Simulation summary

With SevenNet-0 (machine-learned potential), we obtain for Sn3GeSi2N8 (Pm) a Debye temperature Θ_D from the average sound velocity of 413.7 K.
With PET-MAD-S 1.6 (machine-learned potential), we obtain for Al5P2As2Sb (Imm2) a Debye temperature Θ_D from the average sound velocity of 397.1 K.
Calculations on WNbC2 (P4/mmm) (constrained to the TaNbC2 lattice) with r2SCAN yield a Debye temperature Θ_D from the average sound velocity of 589.4 K.
Calculations on fluorite-type CrH2 with PBE (remark: not the ground state) yield a Debye temperature Θ_D from the average sound velocity of 814.9 K.
With PBE, we obtain for GaTaC2 (R3m) a Debye temperature Θ_D from the average sound velocity of 389.8 K.
With LDA, we obtain for InGaAlAs3 (P3m1) a Debye temperature Θ_D from the average sound velocity of 313.5 K.
With PBEsol, we obtain for InGaN2 (P-4m2) a Debye temperature Θ_D from the average sound velocity of 466.6 K.
Calculations on Ga4InP3As2 (Cm) with PET-OMAD-S (machine-learned potential) yield a Debye temperature Θ_D from the average sound velocity of 328.9 K.
With r2SCAN, we obtain for RuFeTe4 (P2/m) a Debye temperature Θ_D from the average sound velocity of 355.5 K.
With PBE, we obtain for Rb3Cl2Br (P-3m1) a Debye temperature Θ_D from the average sound velocity of 152.2 K.
Measurements on InP (zincblende, F-43m) find a Debye temperature of 321 K (0 K). Calculations on wurtzite InP with LDA yield a Debye temperature Θ_D from the average sound velocity of 298.5 K.
With PBEsol, we obtain for In2NbSbO8 (Cm) a Debye temperature Θ_D from the average sound velocity of 351.9 K.
Calculations on Ta2S5 (Pmmn) with PBE (remark: doubtful: it relaxed to a cell whose proportions differ from the given one's by over 8%) yield a Debye temperature Θ_D from the average sound velocity of 139.0 K.
Calculations on FeGa (Pm-3m) with PBEsol yield a Debye temperature Θ_D from the average sound velocity of 468.6 K.
Calculations on Ga7P4As2Sb (Cm) with SevenNet-l3i5 (machine-learned potential) yield a Debye temperature Θ_D from the average sound velocity of 316.8 K.
With PBEsol, we obtain for YScAl2N4 (R-3m) a Debye temperature Θ_D from the average sound velocity of 778.6 K.